When tetragonal intermetallic CrRuGa (I4mm) is calculated with r²SCAN, the imaginary dielectric function ε2 (interband only) at 3 eV is 21 and the imaginary dielectric function ε2 (interband only) at 5 eV is 11.

When hexagonal Y3Ga4Ge2 (yttrium gallium germanide) (P-62m) is calculated with r²SCAN, the imaginary dielectric function ε2 (interband only) at 0.5 eV is 44, the imaginary dielectric function ε2 (interband only) at 0.75 eV is 45, the imaginary dielectric function ε2 (interband only) at 1 eV is 64, the imaginary dielectric function ε2 (interband only) at 1.25 eV is 48, the imaginary dielectric function ε2 (interband only) at 1.5 eV is 42 and the imaginary dielectric function ε2 (interband only) at 2 eV is 24.